DFT results

Within r2SCAN meta-GGA, orthorhombic Hf2TiCo2Si3 (Cmcm) is found to have a Ti quadrupolar coupling constant CQ (absolute value) of 15.7 MHz, a max. NQR freq. (Ti) of 3.06 MHz, a cobalt electric field gradient (Vzz) of -3.94 ×10²¹ V/m², a ηQ(Co) of 0.93, a Co quadrupolar coupling constant CQ (absolute value) of 40.0 MHz and a max. NQR freq. (Co) of 7.78 MHz.
Within r2SCAN meta-GGA, orthorhombic Y2Al3Ge (Pmm2) is found to have an average volume per atom of 21 Å3/atom.
Within r2SCAN meta-GGA, tetragonal Mg6NiRh2 (P42/mnm) is found to have a resistivity–mean free path product along the worst axis of 13.4 ×10⁻¹⁶ Ω m².
Within r2SCAN meta-GGA, CePaN2Se (I4mm) is found to have a mean atoms-in-molecules (AIM) basin volume for Ce of 18.9 Å3, a mean atoms-in-molecules (AIM) basin volume for Pa of 18.6 Å3, a mean atoms-in-molecules (AIM) basin volume for N of 12.6 Å3 and a mean atoms-in-molecules (AIM) basin volume for Se of 31.5 Å3.